Computed values

dissociative electron capture by gaseous AlH(OH)2 to form the AlH(OH)⁻ anion and neutral OH; PBE0-D3(BJ)//ωB97X-D3(BJ) (remark: not checked against measurements); thermodynamic threshold energy at 0 K: 4.31 eV
reaction TiF3Cl(g) + e⁻ → TiF2Cl⁺(g) + F(g) + 2e⁻; PBE0-D3(BJ)//ωB97X-D3(BJ) (remark: not checked against measurements); thermodynamic threshold energy at 0 K: 14.72 eV
polar dissociation of an isolated RuOI molecule to RuO⁺ and I⁻ by electron impact; r²SCAN-D4//ωB97X-D3(BJ) (remark: not checked against measurements; a ground state's spin is unsure); thermodynamic threshold energy at 0 K: 8.75 eV
Cl⁺ fragment ion production via e⁻ + PtCl(CO) → Pt(CO) + Cl⁺ + 2e⁻ in the gas phase; B2GP-PLYP-D3(BJ)//ωB97X-D3(BJ) (remark: not checked against measurements); thermodynamic threshold energy at 0 K: 15.86 eV
RhCl(CO)⁻ formation from gaseous RhCl(CO)2 by electron-induced dipolar dissociation with loss of CO⁺; PBE0-D3(BJ)//ωB97X-D3(BJ) (remark: not checked against measurements); thermodynamic threshold energy at 0 K: 13.23 eV
gas-phase dissociative electron attachment e⁻ + W(NtBu)2 → W(NtBu) + NtBu⁻; ωB97M-V//ωB97X-D3(BJ) (remark: not checked against measurements; spin-contaminated); thermodynamic threshold energy at 0 K: 4.92 eV
the gas-phase dissociative ionization e⁻ + GeCl2(CO) → GeCl(CO)⁺ + Cl + 2 e⁻; ωB97M-V//ωB97X-D3(BJ) (remark: not checked against measurements); thermodynamic threshold energy at 0 K: 11.01 eV
gas-phase dissociative ionization e⁻ + PH2(OiPr) → PH(OiPr) + H⁺ + 2 e⁻; ωB97M-V//ωB97X-D3(BJ) (remark: not checked against measurements); thermodynamic threshold energy at 0 K: 16.73 eV